DFT results

Compound; Symmetry; System; Method; Computed band-gap energy [eV]
CrCo2Ge; Fm-3m; -3% biaxial strain in the (110) plane; MVS; 0.00
monoclinic Sr2CoGa2O6; No. 12; -; OFR2; 0.73